DFT (PBEsol) run on Br2CdCl4CsIn (space group C2), in the CsZnInBr2Cl4 lattice finished: softest optical mode frequency at q = 0 (negative if unstable) = 37.33 cm⁻¹, average electronic part of the relative permittivity = 3.071, polarization-averaged long-wavelength refractive index = 1.752
DFT-LDA run on Ag2GeMgTe4 (space group I-4) finished: softest optical mode frequency at q = 0 (negative if unstable) = 24.92 cm⁻¹
TM run on CdNa2O2 (space group I4/mmm) finished: E_f = -1.16 eV per atom
hybrid DFT (HSE06) run on Mg2Cd2Hg2TeS5 (space group C2), -3% uniaxial strain along [010] finished: longest Cd bond length in the first coordination shell = 2.573 angstrom, average transverse strain = 1.217 %
DFT (r2SCAN) run on HfLu2N3 (space group P-3m1) finished: density = 12.56 g/cm³, ⟨d_NN⟩ = 2.301 angstrom, lattice parameter a = 3.282 angstrom, lattice parameter c = 8.089 angstrom, average of the 6 shortest interatomic distances from the Lu site = 2.354 angstrom
DFT (PBEsol) run on SrBaMgPAs (space group Cmc21) finished: directionally averaged hole effective mass (harmonic mean) = 0.415 mₑ, Voigt–Reuss–Hill shear modulus = 24.37 GPa, Young's modulus (Voigt–Reuss–Hill average) = 60.87 GPa, maximum zone-centre phonon frequency ω_max of the modelled cell = 293.6 cm⁻¹, Hill-averaged Poisson ratio = 0.248, longitudinal sound velocity v_l (polycrystalline) = 4.211 km s⁻¹
DFT (r2SCAN) run on In5N4P (space group R3m), -2.25% uniaxial strain along [0001], other dimensions held finished: ⟨d_NN⟩ = 2.177 angstrom, shortest N–X distance (X in the first shell) = 2.127 angstrom, longest N bond length in the first coordination shell = 2.195 angstrom
DFT-LDA run on Na3LiH4Te4 (space group P1) (remark: doubtful) finished: directionally averaged hole effective mass (harmonic mean) = 0.838 mₑ
AM05 run on C49 TiSi2 (space group Cmcm) finished: density of states within about 0.2 eV of the Fermi energy = 0.258 states/eV per atom
DFT-LDA run on ordered Na0.75Li0.25Cl0.5I0.5 (space group C2) (remark: doubtful) finished: directionally averaged hole effective mass (harmonic mean) = 4.895 mₑ
MACE-MPA-0 (machine-learned potential) run on LaLiSTe (space group P3m1) finished: B_0 = 34 GPa
mBJ run on AlO4ScZn (space group R3m), uniaxially strained by +1.2% along [0001] finished: theoretical E_g (direct) = 4.809 eV